compound & symmetry & case & theory & remark & result \\
\hline
D022 NbAl3 & I4/mmm & - & rev-vdW-DF2 & - & DOS within ~0.2 eV of E_F 0.163 states/eV per atom; avg. Fermi velocity v_F 2.886 10⁵ m/s \\
Ta4NbFe & C2/m & - & rMS-RPBEl & - & DOS within ~0.2 eV of E_F 0.785 states/eV per atom; spin polarization near E_F 0.10 %; largest local magnetic moment (spin contribution) 1.060 μ_B \\
SiO2 & P21/c & (100) in-plane biaxial strain of -2.25%, no out-of-plane cell relaxation & r²SCAN & - & harmonic mean of the directional hole effective masses 2.622 m0; strain energy E_s 2.066 meV/atom; mean in-plane stress σ_∥ (positive = tensile) -1.031 GPa \\
Mg2HgZnTe4 & R3m & - & PBEsol+D3(BJ) & doubtful: it includes the strain energy of another functional's geometry & heat of formation -0.43 eV atom⁻¹ \\